Calculated properties

r2SCAN+U run on K6Na2MnW6O24·12H2O (R-3m) finished: nearest neighbours (O–H) = 0.97 Å, nearest neighbours (W–O) = 1.76 Å, nearest neighbours (Mn–O) = 1.93 Å, nearest neighbours (Na–O) = 2.35 Å, nearest neighbours (K–O) = 2.82 Å
r²SCAN run on TaLaSi3 (P6_3/mmc) finished: nearest neighbours (Si–Si) = 2.41 Å, nearest neighbours (Ta–Si) = 2.63 Å, nearest neighbours (La–Si) = 3.13 Å
r2SCAN+U run on K6NpO6 (R-3) finished: nearest neighbours (Np–O) = 2.10 Å, nearest neighbours (K–O) = 2.62 Å
r²SCAN run on W3Mo (Cm) finished: nearest neighbours (Mo–Mo) = 2.74 Å, nearest neighbours (W–Mo) = 2.74 Å
r2SCAN+U run on CuAg3Na3Cl8 (C2/m) finished: nearest neighbours (Cu–Cl) = 2.33 Å, nearest neighbours (Ag–Cl) = 2.70 Å, nearest neighbours (Na–Cl) = 2.74 Å
r2SCAN+rVV10 run on NpCu2Cs3Cl9 (C2/m) finished: nearest neighbours (Cu–Cl) = 2.36 Å, nearest neighbours (Np–Cl) = 2.66 Å, nearest neighbours (Cs–Cl) = 3.48 Å
r²SCAN run on Rb2Lu2Te6O16 (P-1) finished: nearest neighbours (Te–O) = 1.86 Å, nearest neighbours (Lu–O) = 2.18 Å, nearest neighbours (Rb–O) = 2.88 Å
r²SCAN run on SnRuZrMg (F-43m) finished: nearest neighbours (Mg–Zr) = 2.85 Å, nearest neighbours (Ru–Sn) = 2.85 Å, nearest neighbours (Zr–Ru) = 2.85 Å
r2SCAN+rVV10 run on C10H13NO5 (P-1) finished: nearest neighbours (H–O) = 0.97 Å, nearest neighbours (C–H) = 1.08 Å, nearest neighbours (H–N) = 1.08 Å, nearest neighbours (C–O) = 1.26 Å, nearest neighbours (C–N) = 1.32 Å, nearest neighbours (C–C) = 1.37 Å
r2SCAN+rVV10 run on Rb2TiSe2S (P-1) finished: nearest neighbours (Ti–S) = 2.33 Å, nearest neighbours (Ti–Se) = 2.33 Å, nearest neighbours (Rb–Se) = 3.41 Å
r²SCAN run on NpFr3F7 (Cm) finished: nearest neighbours (Np–F) = 2.21 Å, nearest neighbours (Fr–F) = 2.97 Å
r2SCAN+rVV10 run on cesium hydrosulfide (I4/m) finished: nearest neighbours (H–S) = 1.36 Å, nearest neighbours (Cs–S) = 3.62 Å
r²SCAN run on Er3Ga5 (Pnma) finished: nearest neighbours (Ga–Ga) = 2.60 Å, nearest neighbours (Er–Ga) = 2.81 Å
r2SCAN+U run on CoCdBi2O6 (P1) finished: nearest neighbours (Co–O) = 2.08 Å, nearest neighbours (Bi–O) = 2.11 Å, nearest neighbours (Cd–O) = 2.22 Å
r²SCAN run on vanadium tetraphosphide (C2/m) finished: nearest neighbours (P–P) = 2.20 Å, nearest neighbours (V–P) = 2.39 Å
r2SCAN+U run on Li4AgCu3F12 (Im-3) finished: nearest neighbours (Cu–F) = 1.87 Å, nearest neighbours (Li–F) = 1.98 Å, nearest neighbours (Ag–F) = 2.64 Å
r2SCAN+rVV10 run on C16H24Br4N2Zn (P1) finished: nearest neighbours (N–H) = 1.03 Å, nearest neighbours (H–C) = 1.08 Å, nearest neighbours (N–C) = 1.35 Å, nearest neighbours (C–C) = 1.38 Å, nearest neighbours (H–Br) = 2.30 Å, nearest neighbours (Zn–Br) = 2.39 Å
r2SCAN+rVV10 run on Rb8As2Te (Immm) finished: nearest neighbours (Rb–As) = 3.52 Å, nearest neighbours (Rb–Rb) = 3.59 Å, nearest neighbours (Rb–Te) = 3.67 Å
r2SCAN+rVV10 run on KHgPS4 (P21/m) finished: nearest neighbours (P–S) = 1.99 Å, nearest neighbours (Hg–S) = 2.45 Å, nearest neighbours (K–S) = 3.29 Å
r2SCAN+rVV10 run on PaCs2OCl5 (I4mm) finished: nearest neighbours (Pa–O) = 1.84 Å, nearest neighbours (Pa–Cl) = 2.63 Å, nearest neighbours (Cs–Cl) = 3.65 Å
r2SCAN+rVV10 run on La4SiBiSe2 (P2/m) finished: nearest neighbours (La–Si) = 3.07 Å, nearest neighbours (La–Se) = 3.08 Å, nearest neighbours (La–Bi) = 3.19 Å
r2SCAN+rVV10 run on NpTlBr6 (C2/m) finished: nearest neighbours (Np–Br) = 2.67 Å, nearest neighbours (Tl–Br) = 3.26 Å
r²SCAN run on ZrBiGe2O8 (I-4m2) finished: nearest neighbours (Ge–O) = 1.75 Å, nearest neighbours (Zr–O) = 2.15 Å, nearest neighbours (Bi–O) = 2.23 Å
r2SCAN+U run on MnP2O7 (P-1) finished: nearest neighbours (P–O) = 1.51 Å, nearest neighbours (Mn–O) = 1.87 Å
r²SCAN run on W4VNb3 (P4/mmm) finished: nearest neighbours (V–W) = 2.71 Å, nearest neighbours (Nb–W) = 2.78 Å
r²SCAN run on Ru12Sr2P7 (P-6) finished: nearest neighbours (Ru–P) = 2.20 Å, nearest neighbours (Sr–P) = 2.99 Å
r2SCAN+rVV10 run on Rh2RbCs3O6 (C2/m) finished: nearest neighbours (Rh–O) = 1.76 Å, nearest neighbours (Rb–O) = 2.74 Å, nearest neighbours (Cs–O) = 2.92 Å
r2SCAN+rVV10 run on barium thioaluminate (P4/nbm) finished: nearest neighbours (Al–S) = 2.26 Å, nearest neighbours (Ba–S) = 3.27 Å
r2SCAN+rVV10 run on CrAlSe3 (Cmc2_1) finished: nearest neighbours (Al–Se) = 2.35 Å, nearest neighbours (Cr–Se) = 2.53 Å
r2SCAN+rVV10 run on AuBrF2 (Pnna) finished: nearest neighbours (Au–F) = 1.95 Å, nearest neighbours (Au–Br) = 2.41 Å
r²SCAN run on CdTl2Cl2F2 (I4/mmm) finished: nearest neighbours (Cd–F) = 2.27 Å, nearest neighbours (Cd–Cl) = 2.59 Å, nearest neighbours (Tl–F) = 3.04 Å
r²SCAN run on Mo8WNb3 (Immm) finished: nearest neighbours (Mo–Mo) = 2.71 Å, nearest neighbours (Nb–Mo) = 2.76 Å, nearest neighbours (W–Mo) = 2.76 Å